Within r2SCAN on HSE06 geometries, the point defect V_O in wurtzite ZnO (space group P63mc, No. 186) (charge +1, spin 1/2, about C3v symmetry, nucleus: Zn with 3 O at 1.92 Å, 3.41 Å from the atom with the most spin) (remark: this charge is never the stable one; the isotropic part lacks core polarization) is found to have an a_iso(⁶⁷Zn) of 36.0 MHz and a ⁶⁷Zn anisotropic hyperfine constant b (A∥ = a + 2b) of 4.64 MHz.